First-principles data

Crystal  Symmetry  Method  Result
Ag2 Ge1 Hg1 Se2 Te2  C2  HSE06  computed band gap 0.58 eV
Ce1 Cl18 Nb6  R-3  r2SCAN+U  site moments (Ce) 1.00 μB; site moments (Nb) -0.08 μB
Pt6 Ti1 Zn1  P4/mmm  r2SCAN  absorption of a small sphere in water (400 to 700 nm) 7.9 μm²/μm³; absorption of a small sphere in water (700 to 1350 nm) 3.1 μm²/μm³
As4 Ca2 Pd3 Zn1  P-4m2  r2SCAN  mean Bader charge (Ca) 1.46 e; mean Bader charge (Pd) -0.49 e; mean Bader charge (Zn) 0.47 e; mean Bader charge (As) -0.48 e
Ce2 Na3 Te6 Th1  C2/m  r2SCAN+rVV10  site moments (Ce) 1.17 μB; site moments (Th) 0.07 μB
Co1 Cu4 Ge2 S7  C2  r2SCAN  formation energy -0.44 eV per atom
As4 Hf3 Ni1 Pd3  Pm  r2SCAN  elastic constant (C44) 58.1 GPa; elastic constant (C55) 42.6 GPa; elastic constant (C66) 70.1 GPa; elastic constant (C15) 1.4 GPa; elastic constant (C25) 4.2 GPa; elastic constant (C35) 3.8 GPa
Mg2 O4 Zr1  C2/m  r2SCAN  field gradient Vzz (Mg) 1.23 ×10²¹ V/m²; field gradient's asymmetry (Mg) 0.98; quadrupole coupling size (Mg) 5.90 MHz; highest NQR line (Mg) 1.57 MHz; field gradient Vzz (Zr) 13.7 ×10²¹ V/m²; field gradient's asymmetry (Zr) 0.58